First-principles data

Ir₅Sr₆O₁₅ (R32) by r2SCAN shifted to the HSE06 gap -> absorption coefficient at 589 nm from direct transitions 56 per μm
Ir₂Ni₅Fe (Pbam), Mössbauer hyperfine parameters of 193Ir by DFT-r2SCAN -> quadrupole splitting ΔEQ of Ir -0.19 mm/s, Vzz(Ir) -1.13 ×10²¹ V/m², quadrupole asymmetry parameter for iridium 0.81
AgMnSrP (P4/nmm) by r2SCAN + SOC -> magnetocrystalline anisotropy K 0.15 MJ/m³, E_MCA 0.082 meV per magnetic atom
α-zirconium diiodide (P2₁/m) by r2SCAN + SOC (remark: The undoped crystal's own electrons and holes change the coefficient by 10 μV/K or more up to 10¹⁸ per cm³ at 300 K, up to 10²⁰ at 600 K and up to 10²⁰ at 900 K, and the second set's often at heavier doping and lower temperature too. Those values, of which some even have their sign reversed, hang on the gap, and on giving electrons and holes the same relaxation time. r2SCAN usually makes a gap too narrow) -> intrinsic Seebeck coefficient at 300 K -1 μV K⁻¹